DFT results

Formula	Symmetry	System	Method	Remark	Result
amorphous In-Ga-Zn oxide (In:Ga:Zn = 1:3:2)	-	Zn atom (bonded to 4 O; 3.73 Å from the defect) at an O vacancy holding one H (charge -1; as H on metal; the missing O was bonded to 2 Ga and 1 Zn; nearest metals Ga at 1.5 Å, Ga at 1.7 Å, Zn at 2.3 Å, Ga at 3.2 Å and Ga at 3.3 Å)	LAK on r2SCAN geometries	such values missed their lab check; a learned potential made the glass; metals trap two of the electrons, and in HSE06 such forms are almost never as stable as charge +1	C_Q(⁶⁷Zn) -20.0 MHz
gaseous TaCl3(OiPr)2	-	name: trichlorodiisopropoxotantalum	ωB97M-V without VV10//ωB97X-D3(BJ)	-	dipole moment 4.55 D
clean (110) surface of tungsten	-	band of the bend of CH bonded to two C and W (mixed with the C-N stretch of NH bonded to C and two W; the 2nd highest in wavenumber of 7 such; 2 modes per cell) at the reacting site after the step aniline → NHPh* + H* (aniline dissociates at a bond to H), 1.1 nm² cell	PBEsol	not checked against measurements; the product may have lower forms	integrated IR absorption intensity per cell, polarised along the surface normal 0.2 km/mol
amorphous phase of In-Ga-Zn-O with 1:3:6 cation stoichiometry	-	O atom (bonded to 4 Zn; 2.92 Å from the defect) at an O vacancy holding two H (charge +2; as one H on metal and a hydroxyl; the missing O was bonded to 2 Ga and 1 Zn; nearest metals Ga at 1.8 Å, Ga at 1.9 Å, Zn at 2.6 Å, Zn at 3.2 Å and Ga at 3.4 Å)	HSE06 on r2SCAN geometries	such values missed their lab check; a learned potential made the glass; the sign means little, as η is near 1	¹⁷O quadrupole coupling constant (C_Q) 2.34 MHz
an extra O atom in amorphous W64B20N16	-	in one cell, at the most stable site, with nearby atoms W 2.17, W 2.19, W 2.19, W 2.21, N 2.46 Å away	r2SCAN	a learned potential made the glass	atoms-in-molecules (AIM) net charge on the O atom -1.20 e; estimated oxygen partial volume v_O 4.6 Å3; maximum host-atom displacement (W atom) 1.08 Å
amorphous phase of In-Ga-Zn-O with 3:1:1 cation stoichiometry	-	O atom (of those within 4 Å) whose 1s level changes most at an O vacancy (charge 0)	LAK ΔSCF on r2SCAN geometries	not checked against measurements; a learned potential made the glass; some sites may ionize in a larger cell; some sites aren't minima in HSE06; some sites include a lasting rearrangement of the glass	average O 1s chemical shift from the mean oxygen binding energy in the defect-free film (31 sites) 0.08 eV; ΔBE(O 1s) relative to the O mean in the defect-free film (min of 31 sites) -0.63 eV; O 1s BE shift vs. the defect-free film's O mean (highest of 31 sites) 0.82 eV; 1-sigma scatter of the oxygen 1s core-electron binding energy shift (ΔCEBE) across 31 sites 0.42 eV; mean core-level binding-energy shift ΔE_B of O 1s (3 sites bonded to 2 In and 1 Ga, zero at the O average of the defect-free film) -0.01 eV; O 1s XPS binding-energy shift from the element's average in the defect-free film (mean over the 3 sites with a bonding environment of 2 In, 1 Ga and 1 Zn) 0.31 eV
a-InGaO (In:Ga = 1:1)	-	O atom (bonded to 2 In and 2 Ga; 2.72 Å from the defect) at an O vacancy holding two H (charge +2; as one H on metal and a hydroxyl; the missing O was bonded to 3 Ga; nearest metals Ga at 1.9 Å, Ga at 2.0 Å, Ga at 2.4 Å, In at 3.3 Å and Ga at 3.3 Å)	r2SCAN	not checked against measurements; a learned potential made the glass; without the cell's charged background, about 0.2 eV higher per unit of positive charge; with the core hole its sign may differ	initial-state O 1s core-level binding energy shift relative to the O average in the defect-free film 0.28 eV; O 1s binding energy shift without final-state effects, relative to the same atom in the absence of the defect 0.09 eV
baddeleyite-type hafnium(IV) oxide	-	W_Hf–Sr_Hf pair, in its lowest form at each charge	HSE06	not checked against measurements	change in defect formation energy at -1.5% volumetric strain under hydrostatic deformation, charge state 0 139 meV; change in defect formation energy at +1.5% volumetric strain under hydrostatic deformation, charge state 0 -173 meV; change in defect formation energy at -2% biaxial strain in the (001) plane for charge state 0 242 meV; change in defect formation energy at +2% biaxial strain in the (001) plane for charge state 0 -380 meV; change in defect formation energy at -1% strain under uniaxial stress along [100], charge state 0 63 meV; change in defect formation energy at +1% strain under uniaxial stress along [100], charge state 0 -74 meV
diffusion of the pair of substitutional Ru and a vacancy on Ti sites along the (011) twin boundary in C54 TiSi2	-	with a the shortest axis and c the longest	RPBE	not checked against measurements	energy barrier to migration along [01-1] 3.79 eV
Rh(Me-amd)(CO)2 + NH2 → Rh(CH3NC(CH3)NCH2)(CO)2 + NH3 in the gas phase	-	Me-amd: N,N'-dimethylacetamidinate	PBE0-D3(BJ)//ωB97X-D3(BJ)	the same calculation in ωB97M-V missed its lab check on activation energies	activation enthalpy at 298 K relative to the separated reactants on the doublet surface -28.4 kJ mol⁻¹
SiO2(101) (α-cristobalite, 4.9 single silanols/nm²)	-	band of the bend of OH bonded to Al and Si (mixed with the rock of CH3 bonded to Al; the lower in wavenumber of 2 such; one mode per cell) at the reacting site after the step O-SiMe3* + AlMe3 → O-AlMe2* + SiMe4 (earlier: SiMe3(NMe2) binds at O-H and loses NMe2 as HNMe2), 1.6 nm² cell	rev-vdW-DF2	not checked against measurements; the product may have lower forms; less sure, as it couples to atoms that were held	integrated IR absorption intensity per cell, polarised along the surface normal 5.0 km/mol
monoclinic (P21/c) ZrO2 with Ba on 6.25% of the cation sites and compensating vacancies on 3.12% of the O sites	-	clamped to the polar phase's (111) plane at +2% biaxial strain, in its own lowest orientation, one quasi-random Zr30Ba2O62 cell	LDA	not checked against measurements; the polar phase is strongly distorted	ΔE relative to the polar Pca2_1 film 1.3 meV per formula unit
amorphous phase of In-Ga-Zn-O with 1:2:1 cation stoichiometry	-	In atom (with a share of the trapped electrons; neighbours O at 2.06, 2.15, 2.33 and 2.64 Å; nearest metal Zn at 2.53 Å; 3.44 Å from the defect) at interstitial H (charge -1; as a hydroxyl; nearest metals Zn at 2.3 Å, Zn at 2.4 Å, Ga at 2.6 Å, Zn at 2.8 Å and Ga at 3.1 Å)	HSE06 on r2SCAN geometries	such values missed their lab check, which had only other elements; a learned potential made the glass; metals trap two of the electrons, and in HSE06 such forms are almost never as stable as charge +1; the sign means little, as η is near 1	¹¹⁵In quadrupolar coupling constant C_Q -411 MHz; asymmetry η_Q of the quadrupole coupling tensor 0.92
the aqueous oxidation of the Ge-Ge bond of GeH2(GeH3)-GeH3 (a cluster model of germanium) by H2O2 with F⁻	-	3 further explicit waters, etchant at 1 mol/L, its parts already together, one-step oxidation	PBE0-D3(BJ)/SMD//B3LYP-D4	this method missed its lab check	ΔG‡ relative to separated reactants for 2 Ge-O bonds forming, Ge-Ge bond breaking, O-O bond breaking and H transfer, 25 °C 155.5 kJ mol⁻¹
iridium (100) surface, bare before adsorption, with 0.9 × 10¹⁴ N atoms/cm² adsorbed	-	1.18 nm² cell	r2SCAN+rVV10	this method missed its lab check on level shifts	WF 5.73 eV; ΔΦ relative to the unmodified surface -0.01 eV
amorphous phase of In-Ga-Zn-O with 4:1:1 cation stoichiometry	-	In atom (bonded to 6 O; 3.97 Å from the defect) at interstitial H (charge +1; as a hydroxyl; nearest metals In at 2.6 Å, In at 2.7 Å, In at 2.7 Å, In at 3.0 Å and In at 3.1 Å)	r2SCAN	not checked against measurements; a learned potential made the glass; without the cell's charged background, about 0.2 eV higher per unit of positive charge; with the core hole its sign may differ	initial-state In 1s core-level binding energy shift relative to the In average in the defect-free film 0.07 eV; In 1s binding energy shift without final-state effects, relative to the same atom in the absence of the defect -0.01 eV
aqueous-phase reaction between HOCl and SiH(SiH3)(OSiH3)2 forming HCl and Si(OH)(SiH3)(OSiH3)2	-	undissociated molecules at 1 mol/L in pure water, no explicit solvent	ωB97M-V/SMD//B3LYP-D4	checked against only a few measurements	Gibbs free energy change for the reaction at 25 °C -364.4 kJ mol⁻¹; ΔE_elec of reaction -373.2 kJ mol⁻¹
(110) face of bare tantalum	-	ordered monolayer of C6H6O (R-OH → RO* + ½ H2, R = phenyl), 4.35 molecules per nm², 2 per cell	r2SCAN+rVV10 on rev-vdW-DF2 geometries	not checked against measurements; a ring has leant over, and binds through its carbons	ΔE_rxn per molecule (vs uncoated surface + gas, negative if favourable) -3.09 eV
gallium mononitride (GaN)	P6_3mc, no. 186	Li interstitial at a perfect basal screw dislocation, Burgers vector 1/3⟨11-20⟩, line along ⟨11-20⟩, core structure: shuffle set, in the middle of a six-membered ring, one defect per 12.7 Å of line	r2SCAN	-	nearest-neighbour distance of Li in the bulk, charge state +1 1.94 Å; Löwdin atomic charge on Li in the bulk (q = +1) 0.83 e
V_P + H near the Al2O3/InP(001) interface with In termination	-	2.0 Å into the InP from interface 1, the upper cation-terminated (001) face of InP against Al2O3	HISS	one site in one model; includes a wider rearrangement of the stack; the passivant doesn't stay bonded at the defect; its depth differs with its charge; not checked against measurements	E_pass (vs. H2 molecules, E_F at InP midgap, exothermic if negative) 0.28 eV
a-SiOₓ (x = 1.5, Si44O66 model)	-	reaction Si-O + HCl → Si-Cl + H-O of one molecule with one Si-O bond, at one 1.63 Å bond picked as typical, with the attacked Si bonded to 4 O, and the leaving O to 2 Si at an angle of 156° to the bond, with the molecule beside it, before it reacts	r2SCAN+rVV10	the glass is a bond-switching model	QTAIM charge of the attacked Si center 3.28 e; leaving O Bader charge -1.65 e; net atomic charge of the molecule's Cl from Bader analysis -0.35 e; net atomic charge of the transferred H from Bader analysis 0.35 e
bare Cu(110)	-	surface Cu atom (bonded to 7 Cu, and to Zn of the adsorbate; level with the adsorbate-free surface's top heavy atom; one of 4 alike) beside the adsorbed product of the step ZnEt2 → ZnEt* + Et*, coverage 0.93 per nm²	PBEsol ΔSCF on r2SCAN+rVV10 geometries	its lab check passed, but had no case like this; the product may have lower forms	E_B(Cu 2p3/2) (E_F = 0, calibrated to one experimental line) 932.53 eV; Cu 2p3/2 relative binding energy (substrate line set to zero) -0.28 eV
reaction Rh(cod)Cp(g) + 5/4 CH3OH(g) → Rh(s) + 13/8 cod(g) + 5/4 HCHO(g)	-	cod: 1,5-cyclooctadiene	RPBE//rev-vdW-DF2	this method missed its lab check, putting depositions too far uphill	ΔE_rxn (electronic) 0.62 eV; thermodynamic driving force as ΔG of reaction at 200 °C, each gas at 1 bar 0.03 eV; thermodynamic driving force as ΔG of reaction at 300 °C, each gas at 1 bar -0.09 eV; thermodynamic driving force as ΔG of reaction at 400 °C, each gas at 1 bar -0.20 eV
short-circuited MIM structure (insulator: wurtzite ZnO(0001), electrodes: MoSi2(110))	-	8 cation planes thick, tetragonal MoSi2 strained to fit the film, abrupt single-domain model	r2SCAN+rVV10	not checked against measurements; the electrode is strained by up to 5.6%; carriers spilled into the film in r2SCAN+rVV10, so barriers and fields reflect a pinned band edge, not the interface	P_⊥ (E = 0, mid-film structure, vs. layered hexagonal) 87.8 μC/cm2; electric displacement field at the center of the film 90.0 μC/cm2
clean wz-ZnO(10-10) surface	-	ordered monolayer of the phosphonic acid C10H6F17O3P (R-PO(OH)2 → RPO3H* + H*, R = 1H,1H,2H,2H-perfluorodecyl, H* on a surface anion), 2.98 molecules per nm², 1 per cell	rev-vdW-DF2	this kind of calculation missed its lab check	molecular layer thickness, taken as the vertical distance from the uncoated surface's top atom to the layer's top atom, H not counted 14.2 Å
single W adatom on the Ru(0001) surface whose outermost layer is one-quarter Ag	-	-	r2SCAN+rVV10	not checked against measurements; the slab's magnetism may be an artefact; the added element's arrangement is assumed	hopping barrier along the easiest diffusion direction 2.519 eV
gas-phase formation of Sc(CH3O)3 and HBr from Sc(CH3O)2Br and CH3OH by protonolysis	-	-	collision-limit rate theory on ωB97M-V//ωB97X-D3(BJ)	this method missed its lab check on rates; no saddle was found, and the real rate may be far lower	log10 per-collision reaction probability (upper bound, 100 °C, high-pressure limit) -7.3; log10 per-collision reaction probability (upper bound, 200 °C, high-pressure limit) -5.9; log10 per-collision reaction probability (upper bound, 300 °C, high-pressure limit) -5.0; log10 per-collision reaction probability (upper bound, 400 °C, high-pressure limit) -4.3
RuTi	Pm-3m	dissolved Ca, rich limits set by the pure elements or spontaneous vacancies, ignoring other compounds	PBEsol on r2SCAN geometries	the same calculation in r2SCAN missed its lab check; may not be converged with the cell's size; this route is in doubt	activation energy for Ru-vacancy-mediated diffusion at equilibrium under Ru-rich conditions, referenced to the most stable site 9.77 eV; Q (V_Ti mechanism, equilibrium, Ru-rich, from the most stable site) 4.86 eV; Q (V_Ru mechanism, equilibrium, Ti-rich, from the most stable site) 5.24 eV; activation energy for Ti-vacancy-mediated diffusion at equilibrium under Ti-rich conditions, referenced to the most stable site 6.37 eV
SiH2(NEt2)2 adsorbed on bare bixbyite In2O3(111)	-	coverage 0.56 per nm², intact	RPBE-D3//r2SCAN+rVV10	not checked against measurements; at best metastable, as a reacted form is lower in r2SCAN+rVV10	adsorption energy, defined as E(adsorbate/surface) − E(surface) − E(free adsorbate) -1.43 eV
amorphous phase of In-Ga-Zn-O with 1:4:1 cation stoichiometry	-	O atom (bonded to 1 In and 2 Ga; 3.18 Å from the defect) at interstitial H (charge +1; as a hydroxyl; nearest metals Ga at 2.5 Å, Ga at 2.6 Å, Ga at 2.6 Å, Ga at 3.1 Å and Ga at 3.2 Å)	r2SCAN	such values missed their lab check; a learned potential made the glass	¹⁷O quadrupole coupling constant (C_Q) 4.17 MHz; asymmetry η_Q of the quadrupole coupling tensor 0.66
Si	Fd-3m	interstitial As at the 90° Shockley partial, Burgers vector 1/6⟨112⟩, line along ⟨110⟩, glide plane (111), core structure: glide set, with the double-period reconstruction, one defect per 15.4 Å of line	r2SCAN	this method missed its lab check; the core shifts or is rebuilt, so it depends on the defects' spacing	binding energy to the dislocation (positive = attractive) at a Fermi level 0.07 eV above the VBM 2.70 eV; binding energy to the dislocation (positive = attractive) at a Fermi level 0.59 eV above the VBM 2.86 eV
As vacancy near the heterointerface of In0.5Ga0.5As grown pseudomorphically on InP(001)	-	6.6 Å into the In0.5Ga0.5As from interface 1, at a site bonded to 2 Ga + 2 In	HSE06	one site in one model; one charge is only metastable; the defect moves or rebonds away from this site; not converged with the cell's size; this method missed its lab check	trap energy E_T − E_V for the -2/-3 transition, with respect to the InP valence band 1.44 eV; E_CBM(InP) − ε(-2/-3) -0.12 eV